DFT results

A surface Hf atom (bonded to 6 O, and to O of the adsorbate; 0.8 Å below the adsorbate-free surface's top heavy atom; one of 2 alike) beside reacted hexafluoroacetylacetone (enol) (split into C5HF6O2 (on Hf) and H (on O)) on bare, unpassivated (-111) surface of the monoclinic polymorph of HfO2 (areal coverage of 0.76 per square nanometer) was studied in r2SCAN ΔSCF on r2SCAN+rVV10 geometries (remark: its lab check passed, but had no case like this; its calibration, in a metal, may not carry over; other products may be lower; less sure for a transition metal in a compound), where its core-level Hf 4f7/2 binding energy (from the vacuum level of the adsorbate-free surface, calibrated to one measured line) equals 21.42 eV.